First-principles data

Within r²SCAN, Ba2CaSiO (space group C2/m) is found to have a Hill shear modulus of 25.94 GPa, an E_Hill of 64.82 GPa, a highest Γ-point phonon frequency of the simulation cell of 331.7 cm-1, a Ca3SiO–Ba3SiO mixing energy (Imma endmembers as reference) of 72.27 meV atom⁻¹, a VRH Poisson's ratio of 0.249 and a polycrystalline P-wave velocity of 4.253 km s⁻¹.
Within PET-OMAD-S (machine-learned potential), LaAgCdP2 (space group P3m1) is found to have a Hill shear modulus of 30.83 GPa, an E_Hill of 81.35 GPa, a C11 of 130.2 GPa, a C12 of 48.62 GPa, a C13 of 51.30 GPa and a C33 of 113.8 GPa.
Within PET-OMat-S (machine-learned potential), Ta2WTiC4 (space group Amm2) is found to have a Hill shear modulus of 132.8 GPa, an E_Hill of 342.6 GPa, a VRH Poisson's ratio of 0.290, a polycrystalline P-wave velocity of 6.123 km s⁻¹, a polycrystalline transverse sound velocity of 3.330 km s⁻¹ and a Debye temperature from elastic constants of 495.5 K.
ZrPt7 (space group Fm-3m) was studied in MACE-MPA-0 (machine-learned potential), where its Hill shear modulus equals 67.89 GPa, its E_Hill equals 185.5 GPa, its C11 equals 291.9 GPa, its C12 equals 200.5 GPa, its C44 equals 88.50 GPa and its VRH Poisson's ratio equals 0.366.
NiCu3 (space group Pmmm) was studied in PET-OMAD-S (machine-learned potential), where its Hill shear modulus equals 58.96 GPa, its E_Hill equals 158.1 GPa, its VRH Poisson's ratio equals 0.341, its polycrystalline P-wave velocity equals 5.101 km s⁻¹, its polycrystalline transverse sound velocity equals 2.505 km s⁻¹ and its Debye temperature from elastic constants equals 376.4 K.
KCoSe2 (space group R3m) was studied in PET-OMat-S (machine-learned potential), where its Hill shear modulus equals 27.94 GPa, its E_Hill equals 70.59 GPa, its C11 equals 99.96 GPa, its C12 equals 35.85 GPa, its C13 equals 24.40 GPa and its C33 equals 81.85 GPa.
Within PET-OMat-S (machine-learned potential), Ag3CuS2 (space group R-3m) is found to have a Hill shear modulus of 9.81 GPa, an E_Hill of 27.50 GPa, a C11 of 67.87 GPa, a C12 of 43.89 GPa, a C13 of 40.62 GPa and a C33 of 46.90 GPa.
Mg4RhAu (space group P4/mmm) was studied in SevenNet-l3i5 (machine-learned potential) (remark: doubtful: it relaxed to a cell whose proportions differ from the given one's by over 8%), where its Hill shear modulus equals 18.01 GPa, its E_Hill equals 49.92 GPa, its C11 equals 84.79 GPa, its C12 equals 79.22 GPa, its C13 equals 65.78 GPa and its C33 equals 74.96 GPa.
HfZr3CN3 (space group Pm-3m) was studied in PET-OMAD-S (machine-learned potential), where its Hill shear modulus equals 146.4 GPa, its E_Hill equals 363.9 GPa, its C11 equals 518.4 GPa, its C12 equals 94.64 GPa, its C44 equals 113.8 GPa and its VRH Poisson's ratio equals 0.243.
Zr5TiN6 (space group P-3m1) was studied in PET-OMAD-S (machine-learned potential), where its Hill shear modulus equals 135.8 GPa, its E_Hill equals 343.8 GPa, its C11 equals 411.7 GPa, its C12 equals 135.5 GPa, its C13 equals 183.8 GPa and its C33 equals 369.6 GPa.
Within SevenNet-l3i5 (machine-learned potential), Ta2Ti3C2N3 (space group P3m1) is found to have a Hill shear modulus of 114.8 GPa, an E_Hill of 300.6 GPa, a C11 of 428.6 GPa, a C12 of 191.2 GPa, a C13 of 115.0 GPa and a C33 of 681.9 GPa.
Within PET-MAD-S 1.6 (machine-learned potential), NaLiSnF6 (space group P312) is found to have a Hill shear modulus of 29.39 GPa, an E_Hill of 74.86 GPa, a C11 of 82.28 GPa, a C12 of 32.85 GPa, a C13 of 42.99 GPa and a C33 of 98.93 GPa.
Sc3ZrCu2 (space group P4/mmm) was studied in PET-OMat-S (machine-learned potential), where its Hill shear modulus equals 37.66 GPa, its E_Hill equals 97.33 GPa, its C11 equals 118.3 GPa, its C12 equals 54.41 GPa, its C13 equals 62.83 GPa and its C33 equals 105.8 GPa.
Within PET-OMat-S (machine-learned potential), Ta10NiIr (space group P-1) is found to have a Hill shear modulus of 64.27 GPa, an E_Hill of 174.7 GPa, a highest Γ-point phonon frequency of the simulation cell of 185.0 cm-1, a VRH Poisson's ratio of 0.359, a polycrystalline P-wave velocity of 4.219 km s⁻¹ and a polycrystalline transverse sound velocity of 1.976 km s⁻¹.
Within MACE-MPA-0 (machine-learned potential), Mg5STe4 (space group I-4m2) is found to have a Hill shear modulus of 13.97 GPa, an E_Hill of 37.61 GPa, a C11 of 64.99 GPa, a C12 of 23.28 GPa, a C13 of 33.94 GPa and a C33 of 55.04 GPa.
Sr2NaO2Br (space group R-3m) was studied in SevenNet-l3i5 (machine-learned potential), where its Hill shear modulus equals 9.76 GPa, its E_Hill equals 27.15 GPa, its C11 equals 73.43 GPa, its C12 equals 30.99 GPa, its C13 equals 19.54 GPa and its C33 equals 87.56 GPa.